compound, method, remark, result
AlAs/Al₀.₂₅Ga₀.₇₅As₀.₁₂₅P₀.₈₇₅ heterojunction grown on Al₀.₇₅Ga₀.₂₅As(001), HSE06+SOC, -, electron barrier from the first layer into the second -0.0968 eV; hole barrier from the first layer into the second -0.204 eV; calculated first layer's gap 1.99 eV; calculated second layer's gap 1.69 eV
SiGe (Ge content 78.125%)/GeSn (Sn content 6.25%) heterojunction grown on Ge(001), HSE06+SOC, -, electron barrier from the first layer into the second -0.00509 eV; hole barrier from the first layer into the second -0.262 eV; calculated first layer's gap 0.813 eV; calculated second layer's gap 0.546 eV
MgSeTe (Te content 68.75%)/MgSe heterojunction grown on GaSb(001), HSE06+SOC, -, electron barrier from the first layer into the second -0.319 eV; hole barrier from the first layer into the second 0.965 eV; calculated first layer's gap 2.72 eV; calculated second layer's gap 3.36 eV
CdS0.8125Te0.1875/CdS on CdS0.8125Te0.1875(001), HSE06+SOC, -, electron barrier from the first layer into the second -0.0266 eV; hole barrier from the first layer into the second 0.491 eV; calculated first layer's gap 1.53 eV; calculated second layer's gap 2.00 eV
In0.9375Ga0.0625As0.9375Sb0.0625/In0.75Al0.25As0.6875Sb0.3125 on InAs(001), HSE06+SOC, -, electron barrier from the first layer into the second 0.449 eV; hole barrier from the first layer into the second -0.113 eV; calculated first layer's gap 0.202 eV; calculated second layer's gap 0.538 eV
KTaO3/Sr0.5Pb0.5Zr0.75Ge0.25O3 on SrSnO3(001), a dielectric-dependent hybrid+SOC, this method failed a lab check: barrier for electrons, electron barrier from the first layer into the second 1.35 eV
In₀.₁₈₇₅Al₀.₃₁₂₅Ga₀.₅As/In₀.₅₆₂₅Al₀.₁₈₇₅Ga₀.₂₅As heterojunction grown on In₀.₁₈₇₅Al₀.₃₁₂₅Ga₀.₅As(001), HSE06+SOC, -, electron barrier from the first layer into the second -0.366 eV; hole barrier from the first layer into the second -0.189 eV; calculated first layer's gap 1.49 eV; calculated second layer's gap 0.932 eV
KTa₀.₅Nb₀.₅O₃/K₀.₅Na₀.₅NbO₃ heterojunction grown on SrTiO₃(001), a dielectric-dependent hybrid+SOC, this method failed a lab check: barrier for electrons, electron barrier from the first layer into the second -0.150 eV
Si/SiGe (Ge content 75%) heterojunction grown on Si₀.₆₈₇₅Ge₀.₃₁₂₅(001), HSE06+SOC, -, electron barrier from the first layer into the second 0.468 eV; hole barrier from the first layer into the second -0.627 eV; calculated first layer's gap 0.918 eV; calculated second layer's gap 0.759 eV
InAlP (In content 50%)/InGaP (In content 50%) heterojunction grown on AlAs(001), HSE06+SOC, -, electron barrier from the first layer into the second 0.00890 eV; hole barrier from the first layer into the second -0.277 eV; calculated first layer's gap 2.19 eV; calculated second layer's gap 1.93 eV
ZnS₀.₅Se₀.₂₅Te₀.₂₅/MgS heterojunction grown on GaAs(001), HSE06+SOC, -, electron barrier from the first layer into the second 0.458 eV; hole barrier from the first layer into the second 1.86 eV; calculated first layer's gap 2.22 eV; calculated second layer's gap 4.53 eV
Si0.5Ge0.5/Si0.6875Ge0.3125 on Si0.5Ge0.5(001), HSE06+SOC, -, electron barrier from the first layer into the second -0.187 eV; hole barrier from the first layer into the second 0.111 eV; calculated first layer's gap 0.968 eV; calculated second layer's gap 0.893 eV
InAlAs (In content 62.5%)/In₀.₃₁₂₅Al₀.₁₈₇₅Ga₀.₅As₀.₅Sb₀.₅ heterojunction grown on In₀.₃₇₅Al₀.₆₂₅As(001), HSE06+SOC, -, electron barrier from the first layer into the second 0.213 eV; hole barrier from the first layer into the second -0.598 eV; calculated first layer's gap 1.17 eV; calculated second layer's gap 0.783 eV
β-Ga₂O₃/β-Al₀.₇₅In₀.₂₅GaO₃ heterojunction grown on β-Al₀.₇₅In₀.₂₅GaO₃(010), a dielectric-dependent hybrid+SOC, -, electron barrier from the first layer into the second 0.518 eV; calculated first layer's gap 5.05 eV; calculated second layer's gap 5.55 eV
In0.3125Ga0.6875As/In0.1875Al0.8125As on In0.125Al0.875As(001), HSE06+SOC, -, electron barrier from the first layer into the second 0.613 eV; hole barrier from the first layer into the second 0.500 eV; calculated first layer's gap 0.839 eV; calculated second layer's gap 1.95 eV
Ba₀.₅Ca₀.₅HfO₃/LaScO₃ heterojunction grown on LaScO₃(001), a dielectric-dependent hybrid+SOC, this method failed a lab check: barrier for electrons, electron barrier from the first layer into the second 0.673 eV